According to HSE06, substitutional indium (In_Si) near the interface in an amorphous SiO2-on-InGaZnO4 stack, both layers amorphous (site in the amorphous SiO2 film, 2.1 Å off interface 1, CN = 4 (O)) (remark: one site in one model; a metastable level; includes a wider rearrangement of the stack; this method missed its lab check) has a transition level above valence band of amorphous InGaZnO4 (0/-1) of 1.31 eV, a transition level below conduction band of amorphous InGaZnO4 (0/-1) of 1.32 eV, a transition level above valence band of amorphous SiO2 (0/-1) of 1.83 eV and a transition level below conduction band of amorphous SiO2 (0/-1) of 5.64 eV.